DFT results

With HSE06, we obtain for a germanium vacancy (V_Ge) near the interface of SiO2 with (110)-oriented Si0.75Ge0.25 biaxially strained to match silicon (8.7 Å into the Si0.75Ge0.25 from interface 1, at a site bonded to 2 Ge + 2 Si) (remark: one site in one model; shallow levels aren't counted) a lowest-energy charge state with the Fermi level at the Si0.75Ge0.25 valence band edge of 0.00 e and an equilibrium charge state with EF at the conduction band edge of Si0.75Ge0.25 of -2 e.

With r2SCAN, we obtain for Nb_Zn in ZnMgO2 (Pmc21) (an ordered alloy) (remark: the spin is unsure) an unpaired electron count at charge +3 of 0.0, an unpaired electron count at charge +2 of 1, an unpaired electron count at charge +1 of 2, a Nb local moment for q = +2 (PAW sphere) of 0.75 μ_B and a Nb local moment for q = +1 (PAW sphere) of 1.49 μ_B.

With r2SCAN+rVV10, we obtain for a shorted metal-ferroelectric-metal structure of Pca2_1 Hf0.5Zr0.5O2(001) with Ti-terminated TiN(111) as top and bottom electrodes (8 cation planes thick, ordered alloy, rock-salt TiN strained to fit the film, abrupt single-domain model, polarization counted from cubic fluorite, with Ta in place of all the outermost cations and 1/2 O added for each outermost cation at its top interface, at the top electrode) (remark: this method missed its lab check; includes any change in the interface's bonding) a change in electron Schottky barrier height on polarization reversal (P away from minus toward the electrode) of 0.14 eV and an effective screening length λ of 0.012 Å.

Calculations on the Mg_B–O_N complex in h-BN (P63/mmc) (at the measured lattice, charge -1, spin 1/2, about Cs symmetry, nucleus: N with 3 B at 1.45 to 1.50 Å, 4.05 Å from the atom with the most spin, mean of 2 alike) with HSE06 yield a ¹⁴N principal hyperfine coupling constant (smallest in magnitude) of 1.02 MHz, a ¹⁴N A-tensor eigenvalue of intermediate magnitude of 1.04 MHz, a largest-magnitude principal value of the ¹⁴N hyperfine tensor of 1.57 MHz and a core spin-polarisation contribution to the ¹⁴N Fermi contact term of -0.04 MHz.